| Compound | Space group | System | Functional | Remark | Result |
|---|---|---|---|---|---|
| triclinic C16H10ZnN4O2 | P-1 | under uniaxial strain of +2.4% in the [100] direction, other dimensions fixed | r²SCAN+D3(BJ) | doubtful | harmonic mean of the directional hole effective masses 2.690 m_0 |
| rhombohedral NaBi2TaO6 | R3 | ordered, space group R3, 50% unlike pairs | PBEsol | doubtful | harmonic mean of the directional hole effective masses 2.902 m_0 |
| triclinic BaSbH | P1 | -3% equibiaxial strain in (010) | r2SCAN | - | harmonic mean of the directional hole effective masses 0.426 m_0 |
| hexagonal strontium nickelate | P63/mmc | under an applied pressure of 6 GPa | r²SCAN+rVV10 | - | harmonic mean of the directional hole effective masses 3.448 m_0 |
| trigonal CsGeO6Cl | P312 | [11-20] axis strained uniaxially by -1.6% | r2SCAN | doubtful | harmonic mean of the directional hole effective masses 5.187 m_0 |
| orthorhombic bismuth(III) sulfide | - | under biaxial strain of +3% in the (100) plane, other dimensions fixed | LDA | - | harmonic mean of the directional hole effective masses 1.816 m_0 |
| tetragonal Pb3Ti2O5F4 | I4/mmm | under an applied pressure of 4 GPa | r2SCAN | - | harmonic mean of the directional hole effective masses 1.470 m_0 |
| triclinic C6H7FO3 | P1 | under an applied pressure of 1 GPa | rVV10 | doubtful | harmonic mean of the directional hole effective masses 5.337 m_0 |
| Rb2LiRhF6 | Fm-3m | - | r2SCAN | doubtful | harmonic mean of the directional hole effective masses 5.920 m_0 |
| rhombohedral HgZn6Se7 | R3m | - | r²SCAN+SOC | - | harmonic mean of the directional hole effective masses 0.316 m_0 |
| orthorhombic calcium orthostannate | Pbam | -1.5% equibiaxial strain in (010) | r2SCAN | doubtful | harmonic mean of the directional hole effective masses 3.725 m_0 |
| monoclinic SnHf2SSe5 | Cm | - | optB88-vdW | - | harmonic mean of the directional hole effective masses 0.495 m_0 |
| monoclinic Cs2PbZn2S4 | C2/m | -0.8% equibiaxial strain in (001) | SCAN | - | harmonic mean of the directional hole effective masses 1.174 m_0 |
| monoclinic C16F8I2 | P21/c | - | PBEsol+D3 | - | harmonic mean of the directional hole effective masses 5.849 m_0 |
| Mg2GaVO6 | R3 | - | PBEsol | - | harmonic mean of the directional hole effective masses 1.210 m_0; polycrystalline shear modulus in the Voigt-Reuss-Hill approximation 72.81 GPa; Young's modulus E in the Hill approximation 189.9 GPa; elastic modulus C11 300.3 GPa; elastic modulus C12 136.2 GPa |
| HfPtS4 | P2/m | - | rev-vdW-DF2 | - | harmonic mean of the directional hole effective masses 0.592 m_0 |
| KPbCoH6 | Cm | - | optB86b-vdW | doubtful | harmonic mean of the directional hole effective masses 2.011 m_0 |
| WO3 | P4/nmm | +6.75% shear strain between [100] and [001] | GLLB-SC | doubtful | harmonic mean of the directional hole effective masses 1.498 m_0 |
| monoclinic Ba2YInAg2S2Se4 | C2/m | under uniaxial strain of +1.5% in the [100] direction, other dimensions fixed | PBEsol | - | harmonic mean of the directional hole effective masses 0.419 m_0; E(ε) − E(0) 1.209 meV atom⁻¹; uniaxial stress (+ tensile, − compressive) 1.039 GPa |
| triclinic Mg3Zn3S5Se | P1 | [100] axis strained uniaxially by +2.4% | PBEsol | - | harmonic mean of the directional hole effective masses 0.516 m_0; E(ε) − E(0) 2.357 meV atom⁻¹; uniaxial stress (+ tensile, − compressive) 1.553 GPa |
| trigonal Zr5SSe9 | P3m1 | - | rVV10 | doubtful: the gap is so narrow that the bands may be inverted | harmonic mean of the directional hole effective masses 0.474 m_0 |
| C6H12Se2 | P-1 | at 0.5 GPa | HSE06+D3 | doubtful | harmonic mean of the directional hole effective masses 4.355 m_0 |
| trigonal BaNbSbO6 | P312 | - | r2SCAN | - | harmonic mean of the directional hole effective masses 1.994 m_0; median ħω of optical transitions 8.744 eV |
| tungsten bronze K2LaNb5O15 | - | -2.4% equibiaxial strain in (001) | r2SCAN | doubtful: two programs disagree under PBEsol | harmonic mean of the directional hole effective masses 3.271 m_0 |